Computed values

According to r²SCAN+rVV10, Mn ad-cluster of 4 atoms on Ir(111) (energetically preferred 3D or upright adsorption geometry) has a minimum intra-cluster Mn-Mn bond length of 2.65 angstrom, a shortest interatomic distance to Ir in the surface of 2.50 angstrom, a Q_Bader of the cluster of 1.95 e, a total Hirshfeld spin moment of the cluster of 9.0 Bohr magnetons and a cluster/support interaction energy with the isolated cluster kept at its adsorbed geometry (positive for attraction) of 9.81 eV.

At the r²SCAN on HSE06 geometries level, the In–Sn complex (InHf–SnHf) in monoclinic hafnium oxide (charge 0, spin 1/2, about C1 symmetry, nucleus: O with 3 Hf at 2.03 to 2.16 Å, 2.77 Å from the atom with the most spin) (remark: a lower, rearranged state exists; in a test radical the isotropic part was over 25% off the all-electron value) shows a Fermi contact hyperfine coupling a_iso of ¹⁷O of -11.3 MHz and an axial component of the ¹⁷O hyperfine tensor, (A∥ − A_iso)/2 of -11.7 MHz.

According to HSE06 ΔSCF on r²SCAN geometries, the Ge–Hf complex (GeZr–HfZr) in monoclinic zirconia [P2_1/c] (charge 0, atom: O with 1 Ge at 1.86 Å, 1 Zr at 2.08 Å and 1 Hf at 2.17 Å, 1.9 Å from the defect) (remark: such values missed their lab check) has an O 1s core-level shift relative to the same site in the perfect crystal of 0.31 eV and an O 1s BE shift referenced to the mean over O sites in the pristine host of 0.06 eV.

According to r²SCAN molecular dynamics, a primary B recoil in boron nitride (hexagonal BN structure, atom with 3 N neighbours, 192 atoms at 0 K, lattice from r2SCAN+rVV10, recoil direction [-0.54 -0.46 1 0.4] (43° from a bond), passing 0.8 Å from the B atom 5.0 Å along the path, one run with a 32.6 eV recoil) has a PKA kinetic energy at t = 258.31 fs of 0.10 eV and a PKA kinetic energy at t = 384.69 fs of 0.11 eV.

According to r²SCAN+rVV10, the etch step (*Si)2(*SiI)SiI + Br(g) → (*Si)2SiIBr + *SiI• (Br• breaking the Si-Si dimer bond) on (2×1) Si(100) with I on every dimer atom, one each (surface area of 1.18 nm² per cell) (remark: this method missed its lab check on barriers; includes the strain of a crowded layer; semilocal DFT tends to lower or remove radicals' barriers; without the halogen atom's spin-orbit coupling) has a saddle-point energy relative to the separated reactants of 0.32 eV.

According to harmonic transition-state theory on optB88-vdW//rev-vdW-DF2, the reaction ZrBr2* → ZrBr* + Br* on Al-terminated D023-ZrAl3(110) (remark: the same calculation in rev-vdW-DF2 missed its lab check on barriers; the saddle has no imaginary mode on a rigid slab) has a decadic logarithm of the forward rate coefficient in s⁻¹ at 200 °C of 5.9, a decadic logarithm of the forward rate coefficient in s⁻¹ at 300 °C of 7.0, a decadic logarithm of the forward rate coefficient in s⁻¹ at 400 °C of 7.8 and a log10 of the site-normalized backward rate constant in s⁻¹ at unit coverages, 300 °C of 8.0.

According to DFT-HSE06, O_i near SiO2/4H-SiC on the polar (0001) and (0001̄) faces (model 3) (0.3 Å into the 4H-SiC from interface 1, the Si face, (0001), of 4H-SiC against SiO2, bonded to 2 Si at charge 0, bonded to 2 Si at charge -2) (remark: one site in one model; a metastable level; its depth differs with its charge; this method missed its lab check; includes rebonding) has a total mass-weighted displacement, -1/-2 of 7.7 amu^½ Å.

According to optB88-vdW//rev-vdW-DF2, HiPr-amd adsorbed on Al-terminated NiAl(100) (HiPr-amd: N,N'-diisopropylacetamidine) (remark: the same calculation in rev-vdW-DF2 missed its lab check) has a ΔE_ads (negative for stable adsorption) of -2.90 eV and a formation energy (gas-phase references: CH4, NH3, H2) of 3.73 eV.

At the DFT-HSE06 level, the Mg–C complex (Mg_Si–C_i) in 4H-silicon carbide (at the k site of the Si sublattice, magnetization 1 μB (charge state +1) and 0 μB (charge state 0), metastable geometry in charge state 0) (remark: it has rearranged away from the named sites) shows an offset ΔQ of the potential energy curve minima for charge states +1 and 0 of 1.49 amu^½ Å and a largest single-atom relaxation between charge states +1 and 0 of 0.21 angstrom.

According to RPBE//rev-vdW-DF2, AlCl adlayer on the Al/Ru-terminated RuAl(110) surface (in-plane cell area 1.01 nm²) (remark: not checked against measurements; at best metastable in rev-vdW-DF2; a forced packing, past saturation) has an average E_ads at 12.8 adsorbates/nm², negative for exothermic adsorption of -1.53 eV.

At the HSE06 ΔSCF on r²SCAN+rVV10 geometries level, a surface Al atom (bonded to 5 O; 2.4 Å below the adsorbate-free surface's top heavy atom) beside intact adsorbed acetic acid on pristine am-Al2O3 surface (at a coverage of 0.90/nm²) (remark: one small patch, and a learned potential made the glass; at best metastable, as a reacted form is lower) shows an E_B(Al 2p3/2) − E_B(substrate Al 2p3/2) of 0.18 eV.

At the DFT-PBEsol level, interfacial diffusion of Re at the Rh(111)/α-Al2O3(0001) coincidence interface with Al termination (periodic interface cell with 3:1 surface cells, 30° between the lattices, Al2O3 strain -2.2% × -2.2%) (remark: the same calculation in r2SCAN missed its lab check; an idealized interface; the cell's two interfaces act on each other across the thin layer) shows an activation enthalpy of diffusion in the [-101] direction, including any defect formation enthalpy of 3.99 eV and an activation enthalpy of diffusion in the [1-21] direction, including any defect formation enthalpy of 3.99 eV.